DFT results

r2SCAN+D3(BJ) run on ScSb3Se4Te2 [P1], neutral Te vacancy (site 1 of 2), 30-atom cell, from the pure elements finished: formation energy = 1.54 eV
GGA-PBEsol run on tetragonal Ge1 O4 Zr1 [I4₁/amd], P substituting for O, site fraction 1/24 finished: total spin moment ms of the cell = 1 Bohr magnetons, maximum local spin moment = 0.336 Bohr magnetons